First-principles data

With r2SCAN meta-GGA, we obtain for the Ba-Cu-Ga compound BaCu<sub>3</sub>Ga<sub>2</sub> [No. 12] a ⟨q<sub>Bader</sub>⟩(Ba) of 1.22 e, a ⟨q<sub>Bader</sub>⟩(Cu) of -0.31 e and a ⟨q<sub>Bader</sub>⟩(Ga) of -0.15 e.
With r2SCAN meta-GGA, we obtain for V4C2SbAs [P-6m2] a volume per atom of 12.7 Å³ per atom.
With r2SCAN meta-GGA, we obtain for the strontium iridium indium antimonide Sr<sub>2</sub>Ir<sub>4</sub>InSb<sub>3</sub> [No. 115] a Fermi-level DOS projected onto Sr 4d orbitals (per eV per Sr atom) of 0.42, a Fermi-level DOS projected onto Ir 5d orbitals (per eV per Ir atom) of 0.51, a Fermi-level DOS projected onto In 5s orbitals (per eV per In atom) of 0.042, a Fermi-level DOS projected onto In 5p orbitals (per eV per In atom) of 0.41, a Fermi-level DOS projected onto Sb 5s orbitals (per eV per Sb atom) of 0.024 and a Fermi-level DOS projected onto Sb 5p orbitals (per eV per Sb atom) of 0.34.
With r2SCAN meta-GGA, we obtain for Ru<sub>3</sub>Mg<sub>3</sub>Ge<sub>2</sub>Si [No. 189] an absorption cross section per particle volume (C<sub>abs</sub>/V) for a small sphere immersed in water, 400 to 700 nm of 11 μm²/μm³ and an absorption cross section per particle volume (C<sub>abs</sub>/V) for a small sphere immersed in water, 700 to 1350 nm of 6.1 μm²/μm³.
Calculations on the Cr-Rh-Ir compound CrRh<sub>9</sub>Ir<sub>2</sub> [No. 123] with r2SCAN meta-GGA yield a density of electronic states at ε<sub>F</sub> of 1.04 per eV per atom.
Calculations on the Ca-La-Cu compound CaLaCu<sub>2</sub> [No. 225] with r2SCAN meta-GGA yield a ⟨q<sub>Bader</sub>⟩(Ca) of 1.28 e, a ⟨q<sub>Bader</sub>⟩(La) of 1.19 e and a ⟨q<sub>Bader</sub>⟩(Cu) of -1.24 e.
Calculations on the Nb-Cu-Ga compound NbCuGa [No. 139] with r2SCAN meta-GGA yield a number of electrons in occupied 4p states per Ga atom of 2.5 and an occupied Ga 4p band center relative to the Fermi level of -2.99 eV.
Calculations on the Y-Zn-Ga compound YZn<sub>6</sub>Ga<sub>6</sub> [No. 71] with r2SCAN meta-GGA yield a hyperbolic window width of 0.00 eV and an average imaginary part of the interband relative permittivity (800–2500 nm) of 92.